DFT results

1. Pnnm Bi2O2S(110) on Fd-3m Ge(100), fit 3: r2SCAN+rVV10 ideal work of separation 0.788 J/m2, closest atomic contact across the interface 1.95 angstrom, interface dipole barrier -1.50 eV
2. TiSi2(010) (Cmcm) on top of Pd4Se(001): r2SCAN+rVV10 ideal work of separation 3.95 J/m2, closest atomic contact across the interface 2.26 angstrom, Φ(TiSi2) − Φ(Pd4Se) -0.523 eV
3. NaRhO2(0001) on top of CuInS2(101): r2SCAN+rVV10 ideal work of separation 0.771 J/m2, closest atomic contact across the interface 2.71 angstrom, interface dipole barrier -3.40 eV
4. P-3m1 HfSe2(0001) on F-43m BN(110): r2SCAN+rVV10 ideal work of separation 0.309 J/m2, closest atomic contact across the interface 3.26 angstrom, interface dipole barrier 0.113 eV